Ti(NH3)F3* → Ti(NH3)F2* + F* on N/Ti-terminated TiN(100) by harmonic transition-state theory on optB88-vdW//rev-vdW-DF2 (remark: the same calculation in rev-vdW-DF2 missed its lab check on barriers) -> base-10 logarithm of the forward reaction rate constant in s⁻¹ at 200 °C 0.7, base-10 logarithm of the forward reaction rate constant in s⁻¹ at 300 °C 2.7, base-10 logarithm of the forward reaction rate constant in s⁻¹ at 400 °C 4.1, log10 of the reverse rate coefficient in s⁻¹ per surface site at 300 °C, for unit coverages of the reacting species 8.1